DFT results

We ran TASK on O interstitial near the m-HfO2(001)/a-SiO2 interface (2.3 Å into the monoclinic HfO2 from interface 2, bonded to 3 Hf at charge 0, bonded to 3 Hf at charge -2) (remark: one site in one model; a metastable level in HSE06; the defect moves or rebonds away from this site; the same calculation in HSE06 missed its lab check) and found that its transition level above valence band of monoclinic HfO2 (0/-1) is 1.48 eV.